formula & symmetry & theory & result \\
\hline
Ba$_5$Ga$_2$Ge & I4/mcm & DFT (r2SCAN) & net magnetic moment 0.21 μB/atom \\
V$_3$OI$_7$ & P3m1 & r2SCAN+U+rVV10 & electron mass (in the ab plane) 3.0 m_e \\